{"compound": "hydroxylated monoclinic HfO₂(1̄11) surface (2.3 terminal OH/nm², 2.3 bridging OH/nm²)", "system": "N atom (in C9H16HfN2; bonded to 2 C and Hf, and to Hf of the surface; N-C 1.38 to 1.47 Å, N-Hf 2.30 Å, N-surface Hf 2.37 Å) of the adsorbed product of the step O-Hf(C5H5)(NMe2)2* + O → O-Hf(C5H5)(NMe2)(NMeCH2)* + OH (earlier: HfCp(NMe2)3 binds at O-H and loses NMe2 as HNMe2), adsorbate coverage of 0.76 per nm²", "method": "r2SCAN ΔSCF on r2SCAN+rVV10 geometries", "remark": "not checked against measurements; the product may have lower forms", "core-level N 1s binding-energy shift (relative to N bonded to 2 C and Hf in gaseous HfCp(NMe2)3, a mean over 3 such atoms) [eV]": 0.67, "initial-state part of the N 1s shift (relative to N bonded to 2 C and Hf in gaseous HfCp(NMe2)3, a mean over 3 such atoms) [eV]": 1.84, "final-state (screening) part of the N 1s shift (relative to N bonded to 2 C and Hf in gaseous HfCp(NMe2)3, a mean over 3 such atoms) [eV]": -1.17}